Ru(0001) with O adatoms occupying 25% of the hcp hollow sites in a (2×2) array, reaction SiMe3(NMe2) → SiMe3* + NMe2* (SiMe3(NMe2) = (dimethylamino)trimethylsilane), supercell area 1.01 nm², p<sub>gas</sub> = 10 Pa by transition-state theory on r2SCAN+rVV10 (remark: this method missed its lab check on sticking probabilities; a higher saddle may lie on the way; with estimated vibrations) => log10 of the forward prefactor in s⁻¹ at 250 °C, with the adsorbed state as the initial state 11.4, common logarithm of the forward reaction rate coefficient (per second, from the adsorbed state) at 250 °C 6.0
H-passivated Ge(100)-2×1 with each dimer atom bonded to one H, reaction Ge2H6 → GeH3* + GeH3*, supercell area 1.28 nm², p<sub>gas</sub> = 10 Pa by transition-state theory on r2SCAN+rVV10 (remark: this method missed its lab check on sticking probabilities; with estimated vibrations) => log10 of the forward prefactor in s⁻¹ at 250 °C, with the adsorbed state as the initial state 12.3, common logarithm of the forward reaction rate coefficient (per second, from the adsorbed state) at 250 °C -11.7
amorphous Si<sub>3</sub>N<sub>4</sub>, surface groups: 4.3 NH<sub>2</sub>/nm² + 4.3 NH/nm², reaction [C6H4N3]* + HfCp(NMe2)3 → NMe2* + [C6H4N3]Hf(C5H5)(NMe2)2 (HfCp(NMe2)3 = (cyclopentadienyl)tris(dimethylamido)hafnium) at a full inhibitor layer of benzotriazole (bound by benzotriazole + NH2* → C6H4N3* + NH3; 3.4 per nm²), less one molecule per cell,, supercell area 1.16 nm², p<sub>gas</sub> = 10 Pa by transition-state theory on r2SCAN+rVV10 (remark: not checked against measurements; its edge-sharing tetrahedra may be unusually reactive; one patch of a glass that a learned potential made; the slab has a lower form; with estimated vibrations) => log10 of the forward prefactor in s⁻¹ at 250 °C, with the adsorbed state as the initial state 9.0, common logarithm of the forward reaction rate coefficient (per second, from the adsorbed state) at 250 °C -14.8
clean W(110), reaction [C2H5O]* + Ru(tmm)(CO)3 → [C2H5O]Ru(tmm)(CO)2* + CO (Ru(tmm)(CO)3 = tricarbonyl(trimethylenemethane)ruthenium) at a full inhibitor layer of ethanol (bound by EtOH → C2H5O* + ½ H2; 6.7 per nm²), supercell area 1.48 nm², p<sub>gas</sub> = 10 Pa by transition-state theory on r2SCAN+rVV10 (remark: not checked against measurements; from a constrained structure, not a true saddle; with estimated vibrations) => log10 of the forward prefactor in s⁻¹ at 250 °C, with the adsorbed state as the initial state 9.8, common logarithm of the forward reaction rate coefficient (per second, from the adsorbed state) at 250 °C -40.2
clean TiN(100), reaction [C5H7O2]* + Mo(NtBu)2(NMe2)2 → NMe2* + [C5H7O2]Mo(NtBu)2(NMe2)* (Mo(NtBu)2(NMe2)2 = bis(tert-butylimido)bis(dimethylamido)molybdenum) at a full inhibitor layer of acetylacetone (enol) (bound by Hacac → C5H7O2* + ½ H2; 3.4 per nm²), less one molecule per cell,, supercell area 1.78 nm², p<sub>gas</sub> = 10 Pa by transition-state theory on r2SCAN+rVV10 (remark: not checked against measurements; an unconfirmed saddle; with estimated vibrations) => log10 of the forward prefactor in s⁻¹ at 250 °C, with the adsorbed state as the initial state 8.6, common logarithm of the forward reaction rate coefficient (per second, from the adsorbed state) at 250 °C -18.6
amorphous Ta<sub>2</sub>O<sub>5</sub> with 4.7 OH/nm², reaction Hf(OiPr)4 → Hf(OiPr)3* + OiPr* (Hf(OiPr)4 = tetraisopropoxohafnium), supercell area 1.27 nm², p<sub>gas</sub> = 10 Pa by transition-state theory on r2SCAN+rVV10 (remark: this method missed its lab check on sticking probabilities; crowded by its periodic images; one patch of a glass that a learned potential made; the adsorbed molecule has a nearly broken bond; the saddle may be that of another motion; the slab has a lower form; with estimated vibrations) => log10 of the forward prefactor in s⁻¹ at 250 °C, with the adsorbed state as the initial state 15.6, common logarithm of the forward reaction rate coefficient (per second, from the adsorbed state) at 250 °C 5.2
amorphous TiO<sub>2</sub> with 4.1 OH/nm², reaction C3H9Si* + H2O → C3H10OSi + H* at a full inhibitor layer of (dimethylamino)trimethylsilane (bound by SiMe3(NMe2) + H* → SiC3H9* + C2H7N; 3.4 per nm²), supercell area 1.46 nm², p<sub>gas</sub> = 10 Pa by transition-state theory on r2SCAN+rVV10 (remark: this method missed its lab check on layers' densities and losses; one patch of a glass that a learned potential made; with estimated vibrations) => log10 of the forward prefactor in s⁻¹ at 250 °C, with the adsorbed state as the initial state 11.4, common logarithm of the forward reaction rate coefficient (per second, from the adsorbed state) at 250 °C -0.3
amorphous SiO<sub>2</sub> with 4.1 OH/nm², reaction AlMe2(OiPr) → AlC4H10O* + CH3* (AlMe2(OiPr) = isopropoxodimethylaluminium), supercell area 1.45 nm², p<sub>gas</sub> = 10 Pa by transition-state theory on r2SCAN+rVV10 (remark: this method missed its lab check on sticking probabilities; one patch of a glass that a learned potential made; the adsorbed and transition states count from slightly different forms of the surface; the slab has a lower form; with estimated vibrations) => log10 of the forward prefactor in s⁻¹ at 250 °C, with the adsorbed state as the initial state 13.1, common logarithm of the forward reaction rate coefficient (per second, from the adsorbed state) at 250 °C -22.3